First-principles data

cesium tin oxide Cs2Sn2O3 in I213, #199
functional: DFT-PBE
D_calc: 4.76 g/cm³
decomposition energy ΔE_d (compound minus competing phases): 14 meV/atom
crystal binding energy relative to isolated atoms: 3.86 eV per atom
observed: Cs2Sn2O3 (orthorhombic, Pnma): density = 4.84 g/cm³

sodium manganese cobalt phosphide Na3Mn2Co2P4 in I4mm, #107
functional: DFT (r2SCAN)
average volume per atom: 16.2 Å3/atom

double perovskite Ba2CdReO6
functional: DFT (r2SCAN)
theoretical lowest direct bandgap: 0.21 eV

nickel iron titanium oxide Ni3Fe2TiO8 in R-3m, #166
functional: DFT (r2SCAN)
E_f: -1.85 eV per atom

V-phase Sc2AlSi2, compare: elements
functional: RPBE
electronic band gap from the Hammer–Hansen–Nørskov (RPBE) functional: 0.00 eV

NiCo(CN2)2 in P-6m2
functional: r2SCAN+rVV10
total magnetic moment per atom: 0.00 μB per atom

CsAu2P in I41/amd
functional: r2SCAN+rVV10
total magnetic moment per atom: 0.00 μB per atom

spinel Y2CdSe4 in Fd-3m, #227, gap: G0W0, wavelength: 589, thickness: 500
functional: r2SCAN+rVV10 with independent particles and G0W0's gap
variation of the optical absorption onset with polarisation: 0.00 eV
optical absorption coefficient α at 589 nm: 1.06 per μm
photovoltaic efficiency limit for an absorber thickness of 500 nm: 16.2 %
ε_∞ (IPA): 5.79